compound	space group	theory	result
monoclinic LaN₅Sr₃W	P2/c	r2SCAN	density ρ 6.03 g/cm³; decomposition energy ΔEd (compound minus competing phases) 43 meV/atom; E_coh 5.33 eV atom⁻¹
Mn5Al2Si3	I4/mmm	r2SCAN	magnetic moment 0.0 Bohr magnetons per atom
rhombohedral N₃ThV	R3c	r2SCAN	density ρ 9.07 g/cm³; decomposition energy ΔEd (compound minus competing phases) 5 meV/atom; E_coh 6.48 eV atom⁻¹
orthorhombic Au₂BaS₄Si	I222	r2SCAN	formation enthalpy -1.0 eV atom⁻¹
tetragonal O₄P₂Sr₇	I4/mmm	r2SCAN	formation enthalpy -2.1 eV atom⁻¹
Ca2Ru2O7	Ima2	r2SCAN	formation enthalpy -2.0 eV atom⁻¹
orthorhombic F₆GaMgNO	Ima2	r2SCAN	average volume per atom 13 Å³ per atom
orthorhombic B₄CoTi	Pbam	r2SCAN	modulus of rigidity (G) 169 GPa; Young's modulus E 418 GPa
CsNiO2	Cmce	r2SCAN	density ρ 4.94 g/cm³; decomposition energy ΔEd (compound minus competing phases) 70 meV/atom; E_coh 4.01 eV atom⁻¹
monoclinic AlO₆SrTiY	Pc	r2SCAN	average volume per atom 11 Å³ per atom
cubic BaKNb₂O₆	Fm3̄m	r2SCAN	modulus of rigidity (G) 114 GPa; Young's modulus E 286 GPa
TlRuO3	P-31c	r2SCAN	formation enthalpy -1.1 eV atom⁻¹